Compound & Space group & System & expt. & Functional & Calculated band gap [eV] \\
\hline
Sr2NiO3Cl & - & (100) film, about 8 Å thick, with V for the outermost Ni & - & HSE06 hybrid DFT & 2.02 \\
Y5Ru4Ga & P4/mmm, No. 123 & - & - & DFT-LDA & 0.00 \\
Ti2SnPtSe8 & C2/m, No. 12 & - & - & HSE06+D3 & 0.62 \\
Pd3Se & Cmcm, No. 63 & (110) surface plane, 9.1 Å thick film & - & HSE06 hybrid DFT & 0.00 \\
Cd2Zn3Se2Te3 & Cm, No. 8 & (010) surface plane, 6.4 Å thick film & - & PBEsol+D3 & 1.84 \\
Hf4AuGeN2 & P-6m2 & (11-20) surface, 4.8 Å film & - & r2SCAN meta-GGA & 0.00 \\
RhAl3S6 & R-3, No. 148 & (11-20) surface plane, 6.0 Å thick film & - & r2SCAN meta-GGA & 0.57 \\
TiIn3 & I4/mmm, No. 139 & (100) surface plane, 6.2 Å thick film & - & HISS & 0.00 \\
ZrTa4C5 & I4/mmm, No. 139 & (110) surface plane, 9.0 Å thick film & - & optB88-vdW & 0.00 \\
Ta2Mn3Si & P63/mmc, No. 194 & (10-10) surface plane, 8.3 Å thick film & - & HISS & 0.00 \\
Ba4MgZn3Ge4 & Imm2 & - & - & HSEsol & 0.00 \\
Ir4Cu & I4/m, No. 87 & - & - & HSEsol & 0.00 \\
Ta3W2Mo & Cmmm & (010) surface, 20.3 Å film & - & HSE06 hybrid DFT & 0.00 \\
CaPtP & Pmc21, No. 26 & (110) surface plane, 3.8 Å thick film & - & HSE06 hybrid DFT & 0.94 \\
ullmannite-type IrSbSe & P213 & (001) surface, 9.3 Å film & - & GW (G0W0@r2SCAN) & 0.81 \\
NiGe4 & P4/nbm, No. 125 & - & - & DFT-LDA & 0.00 \\
SrLaCu2Sb2 & P-3m1, No. 164 & (11-20) surface plane, 8.8 Å thick film & - & DFT-LDA & 0.00 \\
moganite (silica) & - & - & SiO2 (quartz, P3121): band gap 9.0 eV (approximate) & HSE06 hybrid DFT & 7.64 \\
PdNi2B & Cmcm, No. 63 & - & - & DFT-LDA & 0.00 \\
K4ZnSb2 & R-3m, No. 166 & (10-10) surface plane, 8.6 Å thick film & - & r2SCAN meta-GGA & 0.77 \\
Ag4CuIn & P3m1 & - & - & HSE12 & 0.00 \\
Sc3Pt2Al & Immm & (100) surface, 5.3 Å film & - & DFT-LDA & 0.00 \\
Nb2Pd & Fmmm, No. 69 & (100) surface plane, 3.6 Å thick film & - & HSE06 hybrid DFT & 0.00 \\
AuGaGeSe4 & C2, No. 5 & - & - & SCAN0 & 2.42 \\
LaAuGe & P-6m2, No. 187 & - & - & HSE06 hybrid DFT & 0.00 \\
antiferroelectric potassium cyanide & - & (001) surface plane, 5.3 Å thick film & - & r2SCAN meta-GGA & 5.98 \\
La2Cd3Ga2 & C2/m, No. 12 & - & - & HSE06 hybrid DFT & 0.00 \\
Ru2CoNi2Al3 & R3m, No. 160 & - & - & HSE06 hybrid DFT & 0.00 \\
LiTaRuSi & F-43m, No. 216 & (110) surface plane, 10.6 Å thick film & - & HSE06 hybrid DFT & 0.00 \\
Ti2NbIn & Cmcm, No. 63 & (001) surface plane, 9.4 Å thick film & - & HSE06 hybrid DFT & 0.00 \\
Zr8CN2 & C2/m, No. 12 & - & - & DFT (PBEsol) & 0.00 \\
Ba2Ni2As2N & P-1, No. 2 & - & - & r2SCAN meta-GGA & 0.00 \\